Simulation summary

Q: What does r²SCAN give for TaTi₇C₈ [Fm3̄m]?
A: The electron phonon coupling lambda is 0.30, the three lowest branches share of lambda is 11 %, the superconducting temperature is 0.00 K, the superconducting temperature anisotropic is 0.00 K, the Sommerfeld coefficient with phonon enhancement is 8.1 mJ/(K² mol of formula units) and the states of both spins at Fermi level is 0.16 per eV per atom.

Task: estimate the r²SCAN+U and HSE06 result for Mn₂Sr₂BaSi₄O₁₄ [C2].
Answer: highest polar longitudinal frequency 1086 cm-1

Q: What does r²SCAN + SOC give for electrons as charge carriers in K₂P₃ [Fmmm] (remark: The undoped crystal's own electrons and holes change the coefficient by 10 μV/K or more up to 10¹⁸ per cm³ at 900 K, and the second set's often at heavier doping and lower temperature too. Those values hang on the gap, and on giving electrons and holes the same relaxation time. r2SCAN usually makes a gap too narrow. HSE06 gives these bands a gap of 1.28 eV)?
A: The highest power factor over relaxation time (with a coefficient of at least 100 microvolt per K, 300 K) is 4.5 ×10¹⁰ W/(m K² s) and the highest power factor over relaxation time (with a coefficient of at least 100 microvolt per K, 600 K) is 18 ×10¹⁰ W/(m K² s).

Q: What does r²SCAN give for hexagonal tungsten bronze-type AlF₃?
A: The mean phonon frequency (Al) is 467 cm-1 and the mean phonon frequency (F) is 362 cm-1.

Task: estimate the r²SCAN result for Ti₂Si [I4/mcm].
Answer: mean on site force constant (Ti) 166 N/m and mean on site force constant (Si) 202 N/m

Q: What does r²SCAN+rVV10 give for BaP₄Te₂ [Pnma] (temperature: 300 K)?
A: The median speed (heat carriers along the worst direction) is 1.1 km/s and the median lifetime (heat carriers along the worst direction) is 12 ps.

Q: What does r²SCAN+U give for ZrMnF₆ [R3̄]?
A: The isochoric specific heat at 298 K is 0.656 J/(g K).

Task: estimate the r²SCAN result for D022 Al₃V.
Answer: thermal pressure at 300 K (a) 3.5 MPa/K, thermal pressure at 300 K (b) 3.5 MPa/K and thermal pressure at 300 K (c) 3.9 MPa/K

Q: What does r²SCAN+rVV10 give for Rb2SiAs2 [Ibam] (at 300 K)?
A: The frequency below which heat is carried in 100 nm grains (50%) is 40 cm-1 and the frequency below which heat is carried in 100 nm grains (90%) is 176 cm-1.

Task: estimate the r²SCAN result for Bi₂Te₂O₇ [C2/m] (remark: has imaginary modes).
Answer: electronic permittivity 4.72, refractive index 2.17, birefringence 0.374, reflectance below the gap 0.136, electronic polarisability 24.5 Å³ per formula unit and highest polar longitudinal frequency 746 cm-1

Q: What does r²SCAN + SOC give for electrons as charge carriers in Nb₆SrO₁₆ [Amm2]?
A: The highest power factor over relaxation time (300 K) is 12 ×10¹⁰ W/(m K² s), the highest power factor over relaxation time (600 K) is 23 ×10¹⁰ W/(m K² s) and the highest power factor over relaxation time (900 K) is 36 ×10¹⁰ W/(m K² s).

Task: estimate the r²SCAN+rVV10 and r²SCAN result for In2SeS2 [I41md].
Answer: largest shear thickness coupling k2 3.4 %, largest clamped film e31f 0.23 C/m² and largest harvesting figure 0.9 GPa